- near-interface Si dangling bond (back bonds: 2 Si, 1 O) in Al₂O₃ on Si(001), 0.6 Å into the Si from interface 1, the upper (001) face of Si against Al2O3, total charge +1, reaction: Si-H + H on an anion → bare Si + H2: r²SCAN (remark: one path at one site in one model; the same calculation in HSE06 missed its lab check) forward barrier 1.09 eV, reverse barrier 0.06 eV, reaction energy (final less initial state) 1.03 eV
- regular Al–O bond near the interface between amorphous InGaZn₄O₇ and amorphous Al₂O₃ on top of it, 2.9 Å into the amorphous Al2O3 from interface 1, total charge 0, reaction: Al-O + H2 → Al-H + H-O: r2SCAN+rVV10 (remark: one path at one site in one model; the reactants have a lower arrangement; not checked against measurements) forward barrier 0.14 eV, reaction energy (final less initial state) 0.00 eV
- Si dangling bond (backed by two O and one Ge) near the interface of SiO2 on Ge(001), 1.1 Å into the amorphous SiO2 from interface 2, total charge 0, reaction: Si-H → bare Si + H in a nearby bond: r²SCAN (remark: one path at one site in one model; a route with other bond changes is lower; the same calculation in HSE06 missed its lab check) forward barrier 3.32 eV, reverse barrier 0.94 eV
- regular Ga–O bond near the interface between amorphous In₃GaZn₂O₈ and amorphous Al₂O₃ on top of it, 0.4 Å into the amorphous Al2O3 from interface 1, total charge 0, reaction: Ga-O + HF → Ga-F + H-O: HSE (remark: one path at one site in one model; an end point may not be fully relaxed; not checked against measurements) forward barrier 0.20 eV, reverse barrier 0.06 eV, reaction energy (final less initial state) 0.14 eV